Formula  Space group  Functional  Hole mass along the a-axis [m_e]  Hole effective mass along b [m_e]
orthorhombic Mo1 O8 Pa2 Pb1  Cmmm, No. 65  r²SCAN  18  40